Simulation summary

Q: What does rev-vdW-DF2 give for VSn<sub>2</sub>S<sub>4</sub>Se<sub>2</sub> (space group C2/m)?
A: The density of states within about 0.2 eV of the Fermi energy is 0.516 states/eV per atom, the spin polarisation in the vicinity of the Fermi level is 64.08 % and the maximum atom-resolved spin moment is 1.006 Bohr magnetons.

Q: What does DFT (LDA) give for the (11-20) Ag<sub>3</sub>Cu<sub>2</sub> surface (space group R-3m) (11.1 Å thick)?
A: The density of states within about 0.2 eV of the Fermi energy is 0.331 states/eV per atom.

Task: estimate the hybrid DFT (HSE06) result for a (001) thin film of Pt<sub>2</sub>Cu (~11 Å thick, outermost Pt replaced by Pd).
Answer: density of states within about 0.2 eV of the Fermi energy 0.600 states/eV per atom

Task: estimate the DFT-PBEsol result for the (100) Fe<sub>8</sub>Co<sub>2</sub>Si surface (space group C2/m) (20.6 Å thick).
Answer: density of states within about 0.2 eV of the Fermi energy 0.827 states/eV per atom, spin polarisation in the vicinity of the Fermi level -10.34 % and maximum atom-resolved spin moment 2.733 Bohr magnetons

Q: What does r²SCAN+rVV10 give for the (010) CoPt<sub>5</sub> surface (space group Cmmm) (11.6 Å thick)?
A: The density of states within about 0.2 eV of the Fermi energy is 0.987 states/eV per atom, the spin polarisation in the vicinity of the Fermi level is -11.42 % and the maximum atom-resolved spin moment is 2.342 Bohr magnetons.

Task: estimate the hybrid DFT (HSE06) result for the (110) TiV<sub>2</sub> surface (space group I4/mmm) (4.3 Å thick).
Answer: density of states within about 0.2 eV of the Fermi energy 1.056 states/eV per atom

Task: estimate the DFT (r2SCAN) result for the (100) ordered CdSe<sub>0.5</sub>Te<sub>0.5</sub> surface (space group P4/nmm) (6.2 Å thick) (remark: doubtful).
Answer: density of states within about 0.2 eV of the Fermi energy 0.293 states/eV per atom

Task: estimate the DFT (r2SCAN) result for the (100) LaRhPtAl<sub>2</sub> surface (space group P4/nmm) (4.3 Å thick).
Answer: density of states within about 0.2 eV of the Fermi energy 0.517 states/eV per atom